Crystal	System	Theory	Remark	Result
N impurity at the Σ9 (221)[1-10] symmetric tilt grain boundary in body-centered cubic Mo	area per solute atom of 0.89 nm²	RPBE	only its sign in r2SCAN was checked against measurements	change in ideal work of separation per segregant atom, Rice-Wang thermodynamic model, segregant at its most favourable site on either fracture surface (negative if embrittling) -0.18 eV
Cu substituting for Al at the Σ11 (113)[1-10] symmetric tilt grain boundary in L12 Al3Sc	one solute atom per 1.11 nm²	GGA-PBEsol	not checked against measurements	change in ideal work of separation per segregant atom, Rice-Wang thermodynamic model, segregant at its most favourable site on either fracture surface (negative if embrittling) -0.02 eV
Co at the (11-21)[1-100] symmetric tilt grain boundary in hcp Ru	one solute atom per 0.84 nm²	RPBE	only its sign in r2SCAN was checked against measurements	change in ideal work of separation per segregant atom, Rice-Wang thermodynamic model, segregant at its most favourable site on either fracture surface (negative if embrittling) -0.33 eV
F-doped Σ11 (113)[1-10] symmetric tilt grain boundary in fcc Ir	area per solute atom of 0.86 nm²	RPBE	only its sign in r2SCAN was checked against measurements	Rice-Wang ΔW<sub>sep</sub> per solute, no solute migration to a better surface site after cleavage (< 0 embrittling) -3.29 eV